PET-OMat-S (machine-learned potential) run on Ti2Sn (space group P63/mmc), biaxial ε_∥ = +0.5%, (0001) plane finished: strain energy per atom = 0.834 meV/atom, average in-plane stress (tensile positive) = 1.430 GPa
PET-OMat-S (machine-learned potential) run on rock salt VC (space group Fm-3m), biaxial ε_∥ = -1%, (001) plane finished: strain energy per atom = 3.758 meV/atom, average in-plane stress (tensile positive) = -6.741 GPa
PET-OMat-S+D3(BJ) (machine-learned potential) run on GaBNP (space group P-6m2), -0.5% biaxial strain in the (0001) plane finished: strain energy per atom = 1.399 meV/atom, average in-plane stress (tensile positive) = -2.887 GPa
DFT-PBEsol run on WTe2, two-dimensional structure, biaxial strain ε_∥ = +1% finished: strain energy per atom = 2.302 meV/atom, average in-plane stress (tensile positive) = 1.073 N/m
SevenNet-l3i5 (machine-learned potential) run on SnGeSi2O8 (space group Imm2), biaxial ε_∥ = -1%, (001) plane finished: strain energy per atom = 1.865 meV/atom, average in-plane stress (tensile positive) = -3.165 GPa
GFN1-xTB (tight binding) run on SiC (space group Imm2), biaxial ε_∥ = -1.5%, (001) plane finished: strain energy per atom = 5.115 meV/atom, average in-plane stress (tensile positive) = -4.773 GPa
rev-vdW-DF2 run on BN (space group Fmm2), -0.75% biaxial strain in the (010) plane finished: strain energy per atom = 3.583 meV/atom, average in-plane stress (tensile positive) = -8.391 GPa
EAM (force field) run on Mo3Al5 (space group P4/mmm), applied [110]–[001] shear of +4.5% finished: strain energy per atom = 3.215 meV/atom, shear component of the stress tensor = 1.327 GPa
PET-OMat-S (machine-learned potential) run on Ti3CoPd2Ge3 (space group Amm2), applied [010]–[001] shear of +1.5% finished: strain energy per atom = 0.622 meV/atom, shear component of the stress tensor = 0.917 GPa
DFT-PBEsol run on Ba3CdF8 (space group Pm), -1.2% uniaxial strain along [100] finished: strain energy per atom = 0.628 meV/atom, stress along the uniaxial loading direction (positive for tension) = -0.746 GPa
r2SCAN+D3(BJ) run on cinnabar-type HgSe (space group P3121), biaxial ε_∥ = +1.5%, (10-10) plane finished: strain energy per atom = 1.442 meV/atom, average in-plane stress (tensile positive) = 0.589 GPa
DFT-PBEsol run on MgAlSe2I (space group P2/m), applied [001]–[010] shear of +5.4% finished: strain energy per atom = 2.840 meV/atom, shear component of the stress tensor = 0.634 GPa
DFT-PBEsol run on ThPt2Ge2 (space group P4/nmm), biaxial ε_∥ = -1%, (001) plane (remark: doubtful) finished: strain energy per atom = 1.716 meV/atom
DFT-PBE run on ordered Ga0.5Al0.5N (space group P3m1), under uniaxial strain of -1.5% in the [1-100] direction finished: strain energy per atom = 2.469 meV/atom, stress along the uniaxial loading direction (positive for tension) = -4.310 GPa
CHGNet 0.3.0 (machine-learned potential) run on AgCo7O8 (space group R-3m), under uniaxial strain of +3% in the [0001] direction, other dimensions fixed (remark: doubtful: it relaxed to a cell whose proportions differ from the given one's by over 8%) finished: strain energy per atom = 4.435 meV/atom, stress along the uniaxial loading direction (positive for tension) = 4.753 GPa
DFT-PBEsol run on Pt2Al9 (space group P21/c), biaxial ε_∥ = +0.75%, (001) plane (remark: doubtful) finished: strain energy per atom = 1.407 meV/atom
PET-MAD-S 1.6 (machine-learned potential) run on ordered PbSe0.125Te0.875 (space group C2/m), under uniaxial strain of -1.6% in the [010] direction finished: strain energy per atom = 0.949 meV/atom, stress along the uniaxial loading direction (positive for tension) = -0.552 GPa
rigid-ion Morse (force field) run on ZrGeSi2O8 (space group C2), -4.5% (100) biaxial strain, out-of-plane dimension fixed finished: strain energy per atom = 2.812 meV/atom, average in-plane stress (tensile positive) = -0.707 GPa
PBE0 run on ordered Mg0.5Cd0.5Te (space group I-42d), under uniaxial strain of +3% in the [001] direction, other dimensions fixed (remark: doubtful: it includes the strain energy of another functional's geometry) finished: strain energy per atom = 0.602 meV/atom
CHGNet 0.3.0 (machine-learned potential) run on VMoSeTe3, two-dimensional structure, biaxial strain ε_∥ = +2.4% finished: strain energy per atom = 3.438 meV/atom, average in-plane stress (tensile positive) = 0.395 N/m
PET-OMat-S (machine-learned potential) run on Cd3ZnS2Se2 (space group R3m), biaxial ε_∥ = -1.5%, (11-20) plane finished: strain energy per atom = 3.130 meV/atom, average in-plane stress (tensile positive) = -1.276 GPa
DFT-PBE run on Hf2ZrTiO8 (space group Cmm2), under uniaxial strain of -3% in the [100] direction (remark: doubtful) finished: strain energy per atom = 13.38 meV/atom
DFT-PBEsol run on Li2O (space group Fm-3m), +1.6% biaxial strain in the (111) plane finished: strain energy per atom = 1.746 meV/atom, average in-plane stress (tensile positive) = 2.719 GPa
DFT-PBEsol run on Ta2O5 (space group Cmmm), biaxial ε_∥ = -1.2%, (001) plane finished: strain energy per atom = 8.147 meV/atom, average in-plane stress (tensile positive) = -7.694 GPa
MACE-MPA-0 (machine-learned potential) run on Li4CuCoO4 (space group P2/m), biaxial ε_∥ = +0.5%, (001) plane finished: strain energy per atom = 0.309 meV/atom, average in-plane stress (tensile positive) = 1.031 GPa
SevenNet-l3i5+D3(BJ) (machine-learned potential) run on ordered In0.25Ga0.75Te (space group P3m1), under uniaxial strain of +1% in the [1-100] direction finished: strain energy per atom = 0.419 meV/atom, stress along the uniaxial loading direction (positive for tension) = 0.433 GPa
DFT-PBEsol run on GeSi11 (space group Pmm2), +3% uniaxial strain along [010], other dimensions held finished: strain energy per atom = 9.863 meV/atom, stress along the uniaxial loading direction (positive for tension) = 5.057 GPa
DFT-PBEsol run on CoFeB (space group Ima2), +1.6% biaxial strain in the (001) plane, other dimensions held (remark: doubtful) finished: strain energy per atom = 8.032 meV/atom
MEAM (force field) run on NiCu (space group P-6m2), biaxial ε_∥ = -1%, (0001) plane finished: strain energy per atom = 2.662 meV/atom, average in-plane stress (tensile positive) = -3.867 GPa
revPBE run on ordered Hf0.5Zr0.5O2 (space group P-4m2), biaxial ε_∥ = +3%, (001) plane finished: strain energy per atom = 31.86 meV/atom, average in-plane stress (tensile positive) = 14.14 GPa
MACE-MPA-0 (machine-learned potential) run on Se (space group Pm-3m), +3.6% biaxial strain in the (001) plane, other dimensions held finished: strain energy per atom = 27.55 meV/atom, average in-plane stress (tensile positive) = 4.919 GPa
GFN1-xTB (tight binding) run on ordered AlP0.75As0.25 (space group P-4m2), biaxial ε_∥ = +2.25%, (001) plane finished: strain energy per atom = 6.181 meV/atom, average in-plane stress (tensile positive) = 1.997 GPa